Calculated properties

HfZrO4 [Pc], Y on Zr's site next to interstitial H, net spin 1 μB at charge +1 and 0 μB at charge 0, in a metastable form at charge 0 by HISS (remark: the same atoms are lower as another defect; the host also self-traps holes; such values missed their lab check) -> vertical photoionization energy (hole release from charge +1) 2.44 eV
ZnGaInO<sub>4</sub> [P2/m], nitrogen at the oxygen position complexed with lithium at the zinc position, ordered-cation model, O site with local environment Ga×2, Zn×2, mean 2.03 Å, N↑ − N↓ equivalent to 1 μB at q = -1 and 0 μB at q = -2 by HSE (remark: the pair isn't bound at some charges; such energies were too low in their lab check) -> vertical photoionization energy (electron release from charge -2) 1.72 eV, vertical emission energy if radiative (hole capture at charge -2) 1.30 eV
hexagonal La<sub>2</sub>O<sub>3</sub> [P-3m1], cobalt at the lanthanum position, μ<sub>tot</sub>(q = +1) = 5 μB, μ<sub>tot</sub>(q = 0) = 4 μB by HSE (remark: the host also self-traps holes; such energies were too low in their lab check) -> vertical photoionization energy (hole release from charge +1) 2.12 eV
wurtzite ZnO [P6<sub>3</sub>mc], oxygen vacancy complexed with sodium at the zinc position, μ<sub>tot</sub>(q = 0) = 1 μB, μ<sub>tot</sub>(q = -1) = 0 μB by r²SCAN (remark: one charge is never the lowest (negative U); such energies were too low in their lab check) -> vertical photoionization energy (electron release from charge -1) 1.10 eV, vertical emission energy if radiative (hole capture at charge -1) 0.16 eV
rutile TiO<sub>2</sub> [P4<sub>2</sub>/mnm], mercury at the titanium position, net magnetization 0 μB (q = 0), 1 μB (q = -1), metastable geometry for q = 0 by DD-r2SCAN (remark: one charge is never the lowest (negative U); depends on the cell's size; the host also self-traps holes; such values missed their lab check) -> vertical photoionization energy (hole release from charge 0) 1.82 eV
c-In<sub>2</sub>O<sub>3</sub>, nitrogen at the oxygen position, μ<sub>tot</sub>(q = +5) = 0 μB, μ<sub>tot</sub>(q = +4) = 1 μB by DD-r2SCAN (remark: it has rearranged away from the named sites; an unsure charge correction; the same atoms are lower as another defect; the host also self-traps holes; such values missed their lab check) -> vertical photoionization energy (hole release from charge +5) 2.00 eV
alpha-Al<sub>2</sub>O<sub>3</sub> [R-3c], chlorine at the oxygen position, μ<sub>tot</sub>(q = 0) = 1 μB, μ<sub>tot</sub>(q = -1) = 0 μB by r²SCAN (remark: one charge is never the lowest (negative U); such energies were too low in their lab check) -> vertical photoionization energy (electron release from charge -1) 2.34 eV, vertical emission energy if radiative (hole capture at charge -1) 4.81 eV
rutile SnO<sub>2</sub>, tin vacancy, μ<sub>tot</sub>(q = -2) = 2 μB, μ<sub>tot</sub>(q = -3) = 1 μB by HSE (remark: one charge is never the lowest (negative U); such energies were too low in their lab check) -> vertical photoionization energy (electron release from charge -3) 1.69 eV, vertical emission energy if radiative (hole capture at charge -3) 1.18 eV
rhombohedral perovskite AlLaO<sub>3</sub>, antimony at the aluminum position, μ<sub>tot</sub>(q = +1) = 1 μB, μ<sub>tot</sub>(q = 0) = 0 μB by r²SCAN (remark: one charge is never the lowest (negative U); such energies were too low in their lab check) -> vertical photoionization energy (electron release from charge 0) 2.66 eV, vertical emission energy if radiative (hole capture at charge 0) 1.73 eV
monoclinic HfO<sub>2</sub>, tantalum at the hafnium position complexed with barium at the hafnium position, μ<sub>tot</sub>(q = +2) = 1 μB, μ<sub>tot</sub>(q = +1) = 0 μB by DD-r2SCAN (remark: the host also self-traps holes; such values missed their lab check) -> vertical photoionization energy (hole release from charge +2) 2.55 eV
diamond-cubic Ge, sulfur at a substitutional site complexed with bismuth at a substitutional site, μ<sub>tot</sub>(q = +1) = 0 μB, μ<sub>tot</sub>(q = 0) = 1 μB by DD-r2SCAN (remark: it has rearranged away from the named sites; one charge is never the lowest (negative U); such values missed their lab check) -> vertical photoionization energy (electron release from charge 0) 0.38 eV, vertical emission energy if radiative (hole capture at charge 0) 0.33 eV
β-Ga<sub>2</sub>O<sub>3</sub>, zinc at the gallium position, Ga site in a shell of 4 O, mean radius 1.84 Å, charge states +1 and 0 with net moments of 2 μB and 1 μB respectively, the 0 state being metastable by HISS (remark: the host also self-traps holes; such values missed their lab check) -> vertical photoionization energy (hole release from charge +1) 2.73 eV
baddeleyite (ZrO<sub>2</sub>), titanium at the zirconium position, μ<sub>tot</sub>(q = +1) = 1 μB, μ<sub>tot</sub>(q = 0) = 0 μB by HISS (remark: the same atoms are lower as another defect; the host also self-traps holes; such values missed their lab check) -> vertical photoionization energy (hole release from charge +1) 2.47 eV
cubic Y<sub>2</sub>O<sub>3</sub> [Ia-3], hafnium at the yttrium position, Y site in a shell of 6 O, mean radius 2.28 Å, charge states 0 and -1 with net moments of 1 μB and 0 μB respectively, the 0 state being metastable by DD-r2SCAN (remark: a lower electronic state was found; such values missed their lab check) -> vertical photoionization energy (electron release from charge -1) 1.95 eV
4H-SiC [P63mc], Cl on C's site next to interstitial C, on the hexagonal site of C, net spin 1 μB at charge 0 and 0 μB at charge -1 by HISS (remark: it has rearranged away from the named sites; such values missed their lab check) -> vertical photoionization energy (electron release from charge -1) 0.87 eV, vertical emission energy if radiative (hole capture at charge -1) 2.81 eV
zinc-blende CdTe, interstitial hydrogen, μ<sub>tot</sub>(q = 0) = 1 μB, μ<sub>tot</sub>(q = -1) = 0 μB by HISS (remark: one charge is never the lowest (negative U); such values missed their lab check) -> vertical photoionization energy (electron release from charge -1) 1.71 eV, vertical emission energy if radiative (hole capture at charge -1) 0.14 eV
β-Si<sub>3</sub>N<sub>4</sub>, carbon at the silicon position, μ<sub>tot</sub>(q = -1) = 1 μB, μ<sub>tot</sub>(q = -2) = 0 μB by HSE (remark: one charge is never the lowest (negative U); such energies were too low in their lab check) -> vertical photoionization energy (electron release from charge -2) 3.54 eV, vertical emission energy if radiative (hole capture at charge -2) 2.23 eV
diamond cubic Si [Fd-3m], Al on Si's site next to Ga on Si's site, net spin 1 μB at charge -1 and 0 μB at charge -2 by r²SCAN (remark: the pair isn't bound at some charges; such energies were too low in their lab check) -> vertical photoionization energy (electron release from charge -2) 0.21 eV, vertical emission energy if radiative (hole capture at charge -2) 0.57 eV
α-quartz GeO2 [P3121], Mg on Ge's site, net spin 0 μB at charge 0 and 1 μB at charge -1, in a metastable form at charge -1 by HSE (remark: it has rearranged away from the named sites; such energies were too low in their lab check) -> vertical photoionization energy (electron release from charge -1) 2.67 eV, vertical emission energy if radiative (hole capture at charge -1) 2.91 eV
wurtzite AlN [P63mc], interstitial O, net spin 0 μB at charge 0 and 1 μB at charge -1 by HSE (remark: one charge is never the lowest (negative U); such energies were too low in their lab check) -> vertical photoionization energy (electron release from charge -1) 4.41 eV, vertical emission energy if radiative (hole capture at charge -1) 1.19 eV
cubic BAs [F-43m], vanadium (V, which isn't a vacancy) on B's site, net spin 2 μB at charge 0 and 3 μB at charge -1, in a metastable form at charge -1 by r²SCAN (remark: one charge would lose its carrier to a band; such energies were too low in their lab check) -> vertical photoionization energy (electron release from charge -1) 0.15 eV, vertical emission energy if radiative (hole capture at charge -1) 1.23 eV